Mg2In3Br11 (space group R-3m, #166) by r²SCAN → D_calc 3.57 g/cm3, signed distance to the hull of all other phases (positive above) 163 meV per atom, cohesion energy 2.67 eV/atom
SrCoO2 (space group I-42d) by r²SCAN → D_calc 5.36 g/cm3, cohesion energy 5.03 eV/atom